Calculated properties

Q: What does HSE06 on r2SCAN+rVV10 geometries give for (Mg, Ge)-codoped w-AlN with Mg on 16.7% and Ge on 16.7% of cation sites (cell relaxed to zero stress, single Al32Mg8Ge8N48 SQS, all units switched together via the layered hexagonal phase) (remark: not checked against measurements)?
A: The transition-state energy for polarization switching, relative to the initial polar state is 252.8 meV per formula unit.

Q: What does HSE06 ΔSCF on r2SCAN geometries give for an O atom (of a hydroxyl; neighbours Ga at 2.10 Å (which has 5 O), Zn at 2.14 Å (5 O), In at 2.19 Å (6 O); H at 0.971 Å; 0.97 Å from the defect) at interstitial H (charge -1; as a hydroxyl; nearest metals Ga at 2.3 Å, Ga at 2.5 Å, Ga at 2.6 Å, Zn at 2.6 Å and In at 2.6 Å) in In-Ga-Zn oxide (amorphous, 2:1:2 metal atomic ratio) (remark: a learned potential made the glass; metals trap two of the electrons, and in HSE06 such forms are almost never as stable as charge +1; includes a lasting rearrangement of the glass; without the cell's charged background, about 0.2 eV higher per unit of positive charge)?
A: The O 1s core-level binding energy shift relative to the O average in the defect-free film is 1.33 eV.

Task: estimate the rev-vdW-DF2//r2SCAN+rVV10 result for the removal of one surface atom as SiI(g) on Si(110), with one H on each top Si atom, after replacing 0.8 H per nm² by I (1.25 nm² cell) (remark: not checked against measurements; an upper bound).
Answer: lowest removal energy found among the sites, with any ligands supplied by the surface 5.23 eV

Task: estimate the RPBE//r2SCAN+rVV10 result for the reaction I* + H* → HI(g) (recombinative desorption) at the two atoms of one dimer (Si-I and Ge-H) on otherwise H-covered Si(001) with a (2×1) reconstruction (2.36 nm² surface cell) (remark: not checked against measurements).
Answer: reaction energy to the separated products 2.08 eV, energy change of reaction up to the adsorbed products 2.02 eV and E_des (product) 0.05 eV

Q: What does r2SCAN+rVV10 give for one Sc atom on free-standing nanoporous graphene with a F-terminated one-ring pore (6 C atoms removed, 6 rim atoms each bonded to one F) (adsorption site, 72-atom periodic sheet)?
A: The Φ (atom side) is 2.79 eV.

Task: estimate the HSE06 on r2SCAN geometries result for an O atom (bonded to 2 In and 1 Ga; 3.31 Å from the defect) at an O vacancy holding two H (charge +2; as one H on metal and a hydroxyl; the missing O was bonded to 3 Ga; nearest metals Ga at 1.9 Å, Ga at 2.2 Å, Ga at 2.3 Å, In at 3.5 Å and Ga at 3.7 Å) in a-InGaO (In:Ga = 1:5) (remark: such values missed their lab check; a learned potential made the glass).
Answer: oxygen-17 quadrupolar coupling C_Q 4.65 MHz

Task: estimate the PBEsol on rescaled r2SCAN geometries result for nitrogen trapped by the hafnium vacancy in hafnium diboride (HfB2) in P6/mmm (N coordination: 2 B, incl. E_f(V_Hf) vs. elemental Hf, N source: NH3, H2 released) (remark: not checked against measurements).
Answer: solution energy without ZPE correction 8.67 eV and energy of dissolution (r2SCAN ZPVE included) 8.25 eV

Task: estimate the HSE06-D3(BJ)//r2SCAN+rVV10 result for the etch step (*C)CH3 + H(g) → *C• + CH4(g) (H• breaking the last C-C back bond; once the site has reacted with 2 H2) on H-terminated diamond(100)-(2×1) with one H per dimer atom (1.01 nm² surface cell) (remark: this method missed its lab check on barriers; semilocal DFT tends to lower or remove radicals' barriers).
Answer: activation barrier relative to the adsorbed state 0.61 eV, energy of the TS referenced to the separated reactants 0.59 eV, reverse activation barrier relative to the adsorbed products 4.49 eV and overall activation barrier including product desorption (maximum energy increase from any state to a subsequent one) 0.61 eV

Task: estimate the r2SCAN+rVV10//rev-vdW-DF2 result for Mo(CH2CHCH2)4 adsorbed on Mo(110) already carrying 9.1 CO adsorbates per square nanometre (surface cell area 1.75 nm²) (remark: the same calculation in rev-vdW-DF2 missed its lab check on clean surfaces; includes a transfer of charge that depends on the cell, and is probably overstated).
Answer: surface binding energy of the adsorbate, Eb (negative if bound) -1.03 eV

Task: estimate the rev-vdW-DF2 result for the loss of one H atom from adsorbed HCOOH to the Ir(111) surface, leaving COOH* and H*, at a chlorine precoverage of 7.8 atoms per nm² (surface cell area 1.03 nm²) (remark: the layer rearranges into a higher form than its reference, and a lower one may exist; the search may have missed a lower arrangement of the layer).
Answer: length of the breaking C-H bond in the transition state 1.19 Å, ν_imag of the transition state (magnitude, slab frozen) 114 1/cm, net Bader charge on the adsorbate in the activated complex 0.01 e and ZPE correction to the forward barrier -0.07 eV

Task: estimate the r2SCAN result for Sn-substituted Pca2₁ Hf0.5Zr0.5O2, 6.25% of cation sites ((001) layer, +2% biaxial strain, one quasi-random Hf15Zr15Sn2O64 structure, lowest polarization-inversion path found with no constraint on the path, 32 formula units) (remark: not checked against measurements; the path passes a structure below both polar states; its saddle is one of uniform reversal).
Answer: transition-state energy for polarization switching, relative to the initial polar state 4.6 meV per formula unit

Q: What does RPBE//rev-vdW-DF2 give for the reaction NiCp(NO)* → Ni(NO)* + (Cp)* on Ni-terminated δ-Ni2Si(100) (axes b < a < c) precovered with 2.9 N(CH3)2 per nm² (1.05 nm² cell) (remark: the barrier may be too high, as the path starts above the reactants' lowest state; the layer rearranges into a higher form than its reference, and a lower one may exist; a lower path, on which other bonds change too, may exist)?
A: The energy of the activated complex relative to the reactant in the gas phase is 1.41 eV and the coverage-induced shift of the transition-state energy from its clean-surface value, both relative to the gas phase is 1.75 eV.

Q: What does DD-PBE0 on HSE06 geometries give for the N-Ti pair (N_C–Ti_Si) in 4H-carborundum (4H polytype, charge 0, spin 1/2, on the hexagonal site of C and the quasi-cubic site of Si, about Cs symmetry, nucleus: Si with 4 C at 1.83 to 1.90 Å, 3.11 Å from the atom with the most spin, mean of 2 alike)?
A: The ∫(ρ↑ − ρ↓) dV over the atom's Voronoi cell is 0.009 electrons.

Q: What does RPBE on rescaled r2SCAN geometries give for an interstitial C atom (C_i) in tantalum heminitride (Ta2N) in P-31m (a further low-energy position, kick-out configuration with C in place of N and host N off its regular sites, C neighboring 6 Ta and lying 0.04 Å off the closest ideal N site) (remark: not checked against measurements; the lowest interstitial has a host atom off its site, which may take a high barrier to reach)?
A: The ΔE vs. r2SCAN ground-state site (C coordinated by 6 Ta, off-site host N), excl. ZPE is 0.07 eV.

Task: estimate the HSE06 ΔSCF on r2SCAN+rVV10 geometries result for a C atom (in C2H5S; bonded to 2 H, C and S) of reacted EtSH (split into C2H5S (on Zn) and H (on O)) on bare w-ZnO(10-10) (0.75 nm⁻² coverage) (remark: not checked against measurements; other products may be lower).
Answer: CLS of C 1s relative to C bonded to 2 H, C and S in ethanethiol vapour -1.28 eV

Task: estimate the r2SCAN+rVV10//rev-vdW-DF2 result for the reaction Rh(EtCp)* + O* → Rh* + cyclo[C(CH2CH3)CH(O)CHCHCH]* on Rh(100) (remark: this method puts whole depositions too far uphill).
Answer: reaction energy with each species adsorbed separately 0.45 eV

Task: estimate the r2SCAN+rVV10 result for the ligand transfer F* + BCl3 → Cl* + BFCl2, which hands Cl to a top La atom (originally bonded to 9 F; already with 1 Cl in place of as many F) on LaF3(0001) (1.33 nm² surface cell) (remark: not checked against measurements).
Answer: ΔE_ads before reaction (negative if bound) -1.27 eV

Task: estimate the RPBE on r2SCAN geometries result for Ni-site Au (Au_Ni) in nickel disilicide (NiSi2) in Fm-3m (remark: not checked against measurements).
Answer: dissolution energy of Au with elemental bulk Au and Ni as reference states 2.39 eV

Q: What does r2SCAN give for argon at the (10-12)[1-210] symmetric tilt grain boundary in hcp ruthenium (replacing Ru at the most open boundary site, coverage of one solute atom per 0.69 nm²) (remark: this method missed its lab check)?
A: The E_seg relative to a substitutional site in bulk Ru (negative if bound) is -1.56 eV.

Q: What does PBEsol give for t-phase Hf0.25Zr0.75O2 (P42/nmc) with 12.5% Al (cation-site basis) and 3.12% compensating O vacancies (O-site basis) (stress-free, Zr21Hf7Al4O62 SQS supercell, one configuration) (remark: the same calculation in r2SCAN+rVV10 missed its lab check; the tetragonal cell is distorted, and is tetragonal only on average)?
A: The mean static relative permittivity at constant strain is 27.1, the smallest principal component of the clamped static dielectric tensor is 22.6, the middle principal static relative permittivity at fixed strain is 27.8 and the largest principal static εr at constant strain is 30.8.

Task: estimate the r2SCAN result for S_i diffusion in tantalum(IV) carbide (TaC) in Fm-3m (host C pushed off its site and replaced by S in the relaxed initial state) (remark: not checked against measurements; the small cell strains the interstitial, raising its energy; the small cell strains the saddle, raising its energy).
Answer: activation barrier for 3D migration neglecting zero-point vibrational energy 3.06 eV and migration energy for three-dimensional diffusion including zero-point energy 3.05 eV

Q: What does PBEsol ΔSCF on r2SCAN+rVV10 geometries give for an O atom (bonded to C, and to Ge of the surface) of intact adsorbed acetone on bare (100)-oriented germanium surface with asymmetric dimers in a primitive (2×2) pattern (0.78 nm⁻² coverage) (remark: not checked against measurements)?
A: The core-level O 1s binding-energy shift (relative to O bonded to C in gaseous acetone) is -2.64 eV.

Task: estimate the rev-vdW-DF2 result for the band of the bend of CH bonded to two C and Ru (mixed with the C-C stretch of CH bonded to two C and Ru; the highest in wavenumber of 6 such; 2 modes per cell) at the reacting site after the step RuCp2 → Ru(C5H5)* + C5H5* on bare Cu(111) (0.9 nm² cell) (remark: such values missed their lab check in r2SCAN+rVV10; the product may have lower forms).
Answer: intensity-weighted ⟨ν̃_harm⟩ 1388 1/cm

Q: What does r2SCAN+rVV10 give for one HF molecule in As2Se3 glass (at the top of the barrier in one periodic cell's bottleneck, closest contact 2.03 Å between H of the gas and Se of the glass, opening centred 2.06 Å from the nearest atom of the undisturbed structure) (remark: a learned potential made the glass; a lower path may be missing)?
A: The largest harmonic wavenumber of the guest species with the host immobilized is 2920 1/cm, the 2nd highest harmonic vibrational wavenumber of the guest in the rigid glass is 690 1/cm, the 3rd highest harmonic frequency from the guest-only partial Hessian is 670 1/cm, the 4th highest harmonic frequency of the guest (host atoms fixed) is 280 1/cm and the 5th highest harmonic frequency of the guest (host atoms fixed) is 210 1/cm.

Task: estimate the RPBE on rescaled rev-vdW-DF2 geometries result for one Sb_N substitutional defect at 4.8 Å depth under the ε-TaN(10-11) surface with N termination (remark: the same calculation in rev-vdW-DF2 missed its lab check on pure metals).
Answer: substitution energy of Sb for N, Sb from gaseous SbH3 minus 3/2 H2, N returned to gaseous NH3 minus 3/2 H2 8.10 eV

Task: estimate the HISS result for interstitial-type O defect near the boundary of non-crystalline Al2O3 on non-crystalline SiO2 (d = 3.4 Å into a-Al2O3 (interface 1), coordination 1 O + 1 Si for charge +1 and 2 Si for charge -2) (remark: one site in one model; a metastable level in HSE06; includes a wider rearrangement of the stack; the defect moves or rebonds away from this site; not converged with the cell's size; an unsure charge correction; its depth differs with its charge; the same calculation in HSE06 missed its lab check).
Answer: thermodynamic charge-state transition energy (-1/-2) measured from the valence band top of amorphous Al2O3 0.82 eV

Task: estimate the HSE06 result for Si on Ga's site with added H near the interface of Al2O3 on Al0.25Ga0.75N(0001) (3.4 Å into the Al0.25Ga0.75N from interface 1, the Ga face, (0001), of Al0.25Ga0.75N against Al2O3) (remark: one site in one model; not checked against measurements).
Answer: binding energy (positive if bound) relative to interstitial H 5.0 Å into the Al0.25Ga0.75N, Fermi level at the CBM of Al0.25Ga0.75N 0.49 eV

Task: estimate the r2SCAN+rVV10 result for a surface Ti atom (bonded to 8 Si, and to Cl of the adsorbate; 0.1 Å above the adsorbate-free surface's top heavy atom; one of 3 alike) beside reacted WCl6 (split into Cl3W (on Si and Ti) and 3 × Cl (on Ti)) on bare C54-TiSi2(001) (coverage 0.64 per nm²) (remark: the thin slab distorts; the surface is metastable, as it has a lower form; other products may be lower).
Answer: minimum bond distance r_min(Ti–Si) 2.59 Å, max. Ti-Si bond distance 2.86 Å and length of the Ti-Cl bond to the adsorbed species 2.25 Å

Task: estimate the r2SCAN on r2SCAN+rVV10 geometries result for a surface O atom (bonded to 3 Hf, and to B of the adsorbate; 3.6 Å below the adsorbate-free surface's top heavy atom) beside intact adsorbed BH3 on amorphous HfO2 with 6.7 OH per nm² (coverage 0.84 per nm²) (remark: one small patch, and a learned potential made the glass).
Answer: Bader effective charge of oxygen in the ground state -1.46 e and final-state Bader charge of O, including the core-hole charge -0.87 e

Q: What does r2SCAN ΔSCF give for an In atom (neighbours O at 2.07, 2.08 and 2.09 Å; H at 1.71 Å; nearest metal Zn at 3.05 Å; 1.71 Å from the defect) at an O vacancy holding one H (charge -1; as H on metal; the missing O was bonded to 3 In and 1 Ga; nearest metals Ga at 1.6 Å, In at 1.8 Å, In at 2.3 Å, In at 2.7 Å and In at 3.4 Å) in In-Ga-Zn oxide (amorphous, 3:1:1 metal atomic ratio) (remark: not checked against measurements; a learned potential made the glass; metals trap two of the electrons, and in HSE06 such forms are almost never as stable as charge +1; without the cell's charged background, about 0.2 eV higher per unit of positive charge)?
A: The In 3d core-level binding energy shift relative to the In average in the defect-free film is -0.08 eV.

Q: What does transition-state theory on ωB97M-V//r2SCAN+rVV10 with a CCSD(T) cluster correction give for the reaction N-Si(SiCl3)Cl2* + N2H4 → N-Si(SiCl3)Cl(NHNH2)* + HCl (co-reactant's ligand exchange; following N-H* + Si2Cl6 → N-Si(SiCl3)Cl2* + HCl; the grafted Si is bonded to one NH of the surface; SiCl3 = trichlorosilyl) on (0001) surface of β-Si3N4 covered by 6.0 NH2 and 6.0 NH per nm² (1.50 nm² surface cell) (remark: r2SCAN+rVV10 missed its lab check on barriers; a higher saddle may lie on the way; the products lie above the transition state)?
A: The log10 of the surface reaction rate constant in s⁻¹, starting from the adsorbed state, at 300 °C is 6.9 and the log10 of the surface reaction rate constant in s⁻¹, starting from the adsorbed state, at 400 °C is 8.0.

Task: estimate the PBE0-D3(BJ)//ωB97X-D3(BJ) result for the gas-phase dissociative electron attachment e⁻ + SeMe(OtBu) → SeMe⁻ + OtBu (remark: not checked against measurements).
Answer: thermochemical onset at 0 K 0.55 eV